Computed values

[DFT-PBE] hexagonal MgLiP(101̄0) slab (space group P6̄2m, hexagonal), 22.7 Å thick film: mean distance to the nearest neighbour = 2.546 Å, distance between the film's outermost nuclei = 21.09 Å, shortest distance between two atoms = 2.432 Å
[rVV10] BiI3-type FeCl₃, two-dimensional structure, 3-layer stack (remark: not the ground state): mean distance to the nearest neighbour = 2.407 Å, height between the outermost atoms = 14.28 Å, mean spacing of the layers = 5.753 Å
[DFT-PBE] tetragonal FeCo₂Ni₂(110) slab (space group I4/mmm, tetragonal), 7.0 Å thick film: mean distance to the nearest neighbour = 2.420 Å, distance between the film's outermost nuclei = 5.457 Å, shortest distance between two atoms = 2.390 Å
[DFT-PBEsol] orthorhombic Zn₂SSe(010) slab (space group Pmc2₁, orthorhombic), 13.4 Å thick film: mean distance to the nearest neighbour = 2.339 Å, distance between the film's outermost nuclei = 11.61 Å, shortest distance between two atoms = 2.304 Å
[DFT-r2SCAN] tetragonal Co₂NiSi₆(100) slab (space group I4/mmm, tetragonal), 3.8 Å thick film: mean distance to the nearest neighbour = 2.273 Å, distance between the film's outermost nuclei = 2.046 Å, shortest distance between two atoms = 2.255 Å
[DFT-PBE] GeSe2 (space group I-42d), (110) surface, 8.5 Å film: mean distance to the nearest neighbour = 2.318 Å, distance between the film's outermost nuclei = 8.742 Å, shortest distance between two atoms = 2.178 Å
[DFT-PBE] orthorhombic IrPt₂(001) slab (space group Immm, orthorhombic), 8.3 Å thick film: mean distance to the nearest neighbour = 2.687 Å, distance between the film's outermost nuclei = 6.715 Å, shortest distance between two atoms = 2.683 Å
[DFT-PBE] hcp Ag(0001) slab (space group P6₃/mmc, hexagonal), 12.0 Å thick film: mean distance to the nearest neighbour = 2.928 Å, distance between the film's outermost nuclei = 9.574 Å, shortest distance between two atoms = 2.926 Å
[DFT-r2SCAN] fcc Yb (space group Fm-3m), (001) surface, 5.4 Å film: mean distance to the nearest neighbour = 3.734 Å, distance between the film's outermost nuclei = 2.594 Å, shortest distance between two atoms = 3.734 Å
[DFT-PBEsol] orthorhombic ZrTiC₂(010) slab (space group Pmmn, orthorhombic), 9.6 Å thick film: mean distance to the nearest neighbour = 2.002 Å, distance between the film's outermost nuclei = 8.555 Å, shortest distance between two atoms = 1.591 Å
[DFT-PBE] rhombohedral Mg₂SSe(112̄0) slab (space group R3m, rhombohedral), 6.2 Å thick film: mean distance to the nearest neighbour = 2.451 Å, distance between the film's outermost nuclei = 4.542 Å, shortest distance between two atoms = 2.375 Å
[DFT-PBEsol] HfNb2CN2 (space group Immm), (001) surface, 9.4 Å film: mean distance to the nearest neighbour = 2.141 Å, distance between the film's outermost nuclei = 7.752 Å, shortest distance between two atoms = 2.064 Å
[rev-vdW-DF2] MnPS3 (space group C2/m), sheet, 1 layer (remark: not the ground state): mean distance to the nearest neighbour = 2.155 Å, height between the outermost atoms = 3.243 Å, lattice constant a = 6.027 Å
[PBE+D3(BJ)] gray As, two-dimensional structure, 2-layer stack: mean distance to the nearest neighbour = 2.510 Å, height between the outermost atoms = 4.927 Å, mean spacing of the layers = 3.581 Å
[DFT-PBEsol] monoclinic Al₃PAsSb(010) slab (space group Cm, monoclinic), 8.2 Å thick film: mean distance to the nearest neighbour = 2.413 Å, distance between the film's outermost nuclei = 6.983 Å, shortest distance between two atoms = 2.325 Å
[rVV10] 1T-CrTe₂, two-dimensional structure, 1-layer: mean distance to the nearest neighbour = 2.728 Å, height between the outermost atoms = 3.351 Å, lattice constant a = 3.728 Å
[DFT-PBEsol] TaSiC2 (space group R3m), (11-20) surface, 6.4 Å film: mean distance to the nearest neighbour = 1.886 Å, distance between the film's outermost nuclei = 4.867 Å, shortest distance between two atoms = 1.796 Å
[DFT-PBEsol] PdNi (space group C2/m), (001) surface, 4.3 Å film: mean distance to the nearest neighbour = 2.448 Å, distance between the film's outermost nuclei = 2.644 Å, shortest distance between two atoms = 2.448 Å
[DFT-PBEsol] cubic SnOS(001) slab (space group P2₁3, cubic), 8.6 Å thick film: mean distance to the nearest neighbour = 2.140 Å, distance between the film's outermost nuclei = 8.696 Å, shortest distance between two atoms = 1.951 Å
[DFT-PBEsol] trigonal CdSiCTe(112̄0) slab (space group P3m1, trigonal), 7.7 Å thick film: mean distance to the nearest neighbour = 2.068 Å, distance between the film's outermost nuclei = 6.262 Å, shortest distance between two atoms = 1.740 Å
[DFT-PBE] orthorhombic WSiGe(010) slab (space group Pmmn, orthorhombic), 16.1 Å thick film: mean distance to the nearest neighbour = 2.624 Å, distance between the film's outermost nuclei = 15.16 Å, shortest distance between two atoms = 2.510 Å
[PBE+D3(BJ)] Pt3SSe5 (space group Cm), sheet, 2 layers: mean distance to the nearest neighbour = 2.479 Å, height between the outermost atoms = 7.713 Å, mean spacing of the layers = 4.971 Å
[DFT-PBE] tetragonal LiCu₂P₂(100) slab (space group I4/mmm, tetragonal), 7.8 Å thick film: mean distance to the nearest neighbour = 2.318 Å, distance between the film's outermost nuclei = 6.126 Å, shortest distance between two atoms = 2.147 Å
[PBE+D3(BJ)] monoclinic Sn₂PtS₄Se₂ (space group C2/m, monoclinic), two-dimensional structure, 2-layer stack: mean distance to the nearest neighbour = 2.493 Å, height between the outermost atoms = 8.725 Å, mean spacing of the layers = 5.656 Å